| crystal | symmetry | case | theory | remark | result |
|---|---|---|---|---|---|
| wurtzite zinc oxide | No. 186 | (In_Zn–V_Zn) defect complex, charge +1, spin 1, about Cs symmetry, nucleus: O with 4 Zn at 1.95 to 1.98 Å, 3.01 Å from the atom with the most spin, mean of 2 alike | r²SCAN on HSE06 geometries | in a test radical the isotropic part was over 25% off the all-electron value | a_iso(¹⁷O) -3.00 MHz; ¹⁷O anisotropic HFCC A_aniso (A∥ = A_iso + 2A_aniso) -4.27 MHz |
| rutile TiO2 | P42/mnm | Mg on Ti's site, charge -1, spin 1/2, about Cs symmetry, nucleus: O with 1 Mg at 2.08 Å and 2 Ti at 2.08 to 2.10 Å, with the most spin | hybrid DFT (HSE06) | this charge is never the stable one | a_iso(¹⁷O) -48.7 MHz; ¹⁷O anisotropic HFCC A_aniso (A∥ = A_iso + 2A_aniso) -131 MHz; ¹⁷O quadrupole coupling constant -14.9 MHz; electric field gradient asymmetry parameter 0.22; site spin magnetisation (Voronoi-cell integration) 0.892 electrons; l = 0 projected spin population in the atom's PAW sphere 0.013 electrons |
| low quartz (silica) | - | point defect C_O, charge 0, spin 1, about C1 symmetry, nucleus: O with 2 Si at 1.61 to 1.62 Å, 2.79 Å from the atom with the most spin | hybrid DFT (HSE06) | - | a_iso(¹⁷O) -2.01 MHz; ¹⁷O anisotropic HFCC A_aniso (A∥ = A_iso + 2A_aniso) -2.17 MHz; ¹⁷O quadrupole coupling constant -5.15 MHz; electric field gradient asymmetry parameter 0.27; site spin magnetisation (Voronoi-cell integration) 0.028 electrons; l = 0 projected spin population in the atom's PAW sphere 0.001 electrons |
| alpha-alumina | - | (Si_Al–V_O) defect complex, charge -2, spin 1/2, about C1 symmetry, nucleus: O with 3 Al at 1.78 to 1.85 Å, 2.37 Å from the atom with the most spin | r²SCAN on HSE06 geometries | in a test radical the isotropic part was over 25% off the all-electron value | a_iso(¹⁷O) -86.9 MHz; ¹⁷O anisotropic HFCC A_aniso (A∥ = A_iso + 2A_aniso) -11.0 MHz |
| IGZO | No. 10 | (Li_Zn–H_i) defect complex, Ga and Zn ordered in rows, charge +1, spin 1/2, about C1 symmetry, nucleus: O with 2 Ga at 1.97 to 1.98 Å and 1 Li at 2.01 Å, with the most spin | DD-PBE0 on HSE06 geometries | - | a_iso(¹⁷O) -51.4 MHz; ¹⁷O anisotropic HFCC A_aniso (A∥ = A_iso + 2A_aniso) -122 MHz; ¹⁷O quadrupole coupling constant -12.2 MHz; site spin magnetisation (Voronoi-cell integration) 0.791 electrons |
| monoclinic hafnium oxide | - | (C_O–C_O) defect complex, charge -1, spin 1/2, on the O site with 4 Hf at a mean 2.20 Å and the O site with 3 Hf at a mean 2.08 Å, about C1 symmetry, nucleus: O with 3 Hf at 2.02 to 2.14 Å, 2.97 Å from the atom with the most spin | hybrid DFT (HSE06) | - | a_iso(¹⁷O) -5.09 MHz; ¹⁷O anisotropic HFCC A_aniso (A∥ = A_iso + 2A_aniso) -3.31 MHz; ¹⁷O quadrupole coupling constant 0.68 MHz; electric field gradient asymmetry parameter 0.80; site spin magnetisation (Voronoi-cell integration) 0.027 electrons; l = 0 projected spin population in the atom's PAW sphere 0.001 electrons |
| c-boron nitride | - | point defect O_N, charge 0, spin 1/2, about Td symmetry, nucleus: O with 4 B at 1.65 Å, part of the defect, 1.65 Å from the atom with the most spin | PBEsol on HSE06 geometries | this charge is never the stable one; may not be the lowest state of this charge; not fully relaxed; the cell is far too small for this state | a_iso(¹⁷O) -180 MHz; ¹⁷O anisotropic HFCC A_aniso (A∥ = A_iso + 2A_aniso) 0.00 MHz; ¹⁷O quadrupole coupling constant 0.00 MHz; site spin magnetisation (Voronoi-cell integration) 0.020 electrons |
| monoclinic zirconia | - | point defect Cu_Zr, charge 0, spin 1/2, about C1 symmetry, nucleus: O with 2 Zr at 2.08 to 2.11 Å and 1 O at 2.38 Å, with the most spin | hybrid DFT (HSE06) | - | a_iso(¹⁷O) -44.4 MHz; ¹⁷O anisotropic HFCC A_aniso (A∥ = A_iso + 2A_aniso) -120 MHz; ¹⁷O quadrupole coupling constant -13.4 MHz; electric field gradient asymmetry parameter 0.24; site spin magnetisation (Voronoi-cell integration) 0.792 electrons; l = 0 projected spin population in the atom's PAW sphere 0.011 electrons |
| C-type yttrium oxide | - | point defect N_O, charge 0, spin 1/2, about C1 symmetry, nucleus: O with 4 Y at 2.26 to 2.32 Å, 2.94 Å from the atom with the most spin | r²SCAN on HSE06 geometries | in a test radical the isotropic part was over 25% off the all-electron value | a_iso(¹⁷O) -5.18 MHz; ¹⁷O anisotropic HFCC A_aniso (A∥ = A_iso + 2A_aniso) -3.99 MHz |
| ZrSiO4 | I41/amd | vacancy of Si, charge -1, spin 1/2, about C1 symmetry, nucleus: O with 2 Zr at 1.95 to 1.96 Å, 2.52 Å from the atom with the most spin | DD-PBE0 on HSE06 geometries | the state is in doubt | a_iso(¹⁷O) -15.2 MHz; ¹⁷O anisotropic HFCC A_aniso (A∥ = A_iso + 2A_aniso) -4.68 MHz; ¹⁷O quadrupole coupling constant 0.56 MHz; site spin magnetisation (Voronoi-cell integration) 0.026 electrons |
| hafnium silicate | No. 141 | (N_O–H_i) defect complex, charge +1, spin 1/2, about C1 symmetry, nucleus: O with 1 Si at 1.64 Å and 2 Hf at 2.12 to 2.31 Å, 2.77 Å from the atom with the most spin | hybrid DFT (HSE06) | this charge is never the stable one | a_iso(¹⁷O) -5.99 MHz; ¹⁷O anisotropic HFCC A_aniso (A∥ = A_iso + 2A_aniso) -4.72 MHz; site spin magnetisation (Voronoi-cell integration) 0.025 electrons; l = 0 projected spin population in the atom's PAW sphere 0.001 electrons; Np↑ − Np↓ in the atom's PAW sphere 0.022 electrons |
| sinoite (disilicon dinitride oxide) | - | point defect Fe_Si, charge +1, spin 3/2, about C1 symmetry, nucleus: O with 1 Si at 1.64 Å and 1 Fe at 1.74 Å, 1.74 Å from the atom with the most spin | DD-PBE0 on HSE06 geometries | the ground state is unsure | a_iso(¹⁷O) -22.1 MHz; ¹⁷O anisotropic HFCC A_aniso (A∥ = A_iso + 2A_aniso) -4.58 MHz; ¹⁷O quadrupole coupling constant -3.90 MHz; site spin magnetisation (Voronoi-cell integration) 0.199 electrons |
| HZO | No. 7 | (V_O–V_O) defect complex, polar orthorhombic phase, Hf and Zr in alternate (001) planes, charge +1, spin 1/2, on the O site with 1 Hf and 2 Zr at a mean 2.11 Å and the O site with 2 Hf and 2 Zr at a mean 2.19 Å, about C1 symmetry, nucleus: O with 2 Hf at 2.06 to 2.11 Å and 1 Zr at 2.11 Å, 3.29 Å from the atom with the most spin | hybrid DFT (HSE06) | - | a_iso(¹⁷O) -6.60 MHz; ¹⁷O anisotropic HFCC A_aniso (A∥ = A_iso + 2A_aniso) -3.68 MHz; ¹⁷O quadrupole coupling constant 1.16 MHz; electric field gradient asymmetry parameter 0.15; site spin magnetisation (Voronoi-cell integration) 0.038 electrons; l = 0 projected spin population in the atom's PAW sphere 0.001 electrons |